Calculated properties

formula, case, method, remark, result
gas-phase reaction CoCp2 + SiCl(OSiH3)3 → CoCpCl + Si(OSiH3)3(cyclo[CHCHCHCHCH]), second reactant: a molecular model of a chloride; surface modeled: silica, transition-state theory with Eckart tunneling on r2SCAN-D4//ωB97X-D3(BJ), "not checked against measurements; needs a change of spin, so may be far slower; another path, which needs no crossing of spins, may set the rate", common logarithm of the quartet-path rate coefficient (cm³ molec⁻¹ s⁻¹) in the high-pressure limit (HPL) at 100 °C -39.6; common logarithm of the quartet-path rate coefficient (cm³ molec⁻¹ s⁻¹) in the high-pressure limit (HPL) at 200 °C -34.7; common logarithm of the quartet-path rate coefficient (cm³ molec⁻¹ s⁻¹) in the high-pressure limit (HPL) at 300 °C -31.4; common logarithm of the quartet-path rate coefficient (cm³ molec⁻¹ s⁻¹) in the high-pressure limit (HPL) at 400 °C -29.0
exchange reaction WH(O)F₃(g) + AlH₃(g) → WH₂(O)F₂(g) + AlH₂F(g), -, transition-state theory with Eckart tunneling on PBE0-D3(BJ)//ωB97X-D3(BJ) (ωB97X-V for some structures), "not checked against measurements; in ωB97M-V at 300 °C it's limited by collisions, so only an upper bound; overstated, as the saddle lies below the reactants; the pair may be trapped as a complex", log₁₀[k∞(100 °C)/(cm³ molec⁻¹ s⁻¹)] -9.4; log₁₀[k∞(200 °C)/(cm³ molec⁻¹ s⁻¹)] -9.3; log₁₀[k∞(300 °C)/(cm³ molec⁻¹ s⁻¹)] -9.3; log₁₀[k∞(400 °C)/(cm³ molec⁻¹ s⁻¹)] -9.2
gas-phase reaction of SiH(N(CH₃)₂)3 and AlCl₃ yielding SiCl(N(CH₃)₂)3 and AlHCl₂, -, transition-state theory with Eckart tunneling on r2SCAN-D4//ωB97X-D3(BJ), not checked against measurements; the pair may be trapped as a complex, log₁₀[k∞(100 °C)/(cm³ molec⁻¹ s⁻¹)] -18.2; log₁₀[k∞(200 °C)/(cm³ molec⁻¹ s⁻¹)] -17.7; log₁₀[k∞(300 °C)/(cm³ molec⁻¹ s⁻¹)] -17.4; log₁₀[k∞(400 °C)/(cm³ molec⁻¹ s⁻¹)] -17.1
protolytic elimination of HF from NbF₅ + PH₃ to form Nb(PH₂)F₄ in the gas phase, -, transition-state theory with Eckart tunneling on CCSD(T)//ωB97X-D3(BJ), "the same calculation in ωB97M-V missed its lab check on rates; its basis overbinds saddles with such heavy atoms, so the barrier is probably too low", log₁₀[k∞(100 °C)/(cm³ molec⁻¹ s⁻¹)] -30.5; log₁₀[k∞(200 °C)/(cm³ molec⁻¹ s⁻¹)] -26.9; log₁₀[k∞(300 °C)/(cm³ molec⁻¹ s⁻¹)] -24.4; log₁₀[k∞(400 °C)/(cm³ molec⁻¹ s⁻¹)] -22.7